DFT results

According to GFN1-xTB (tight binding), Pb3SnSe4 [C2/m] has a volume of 25.0 Å³ per atom.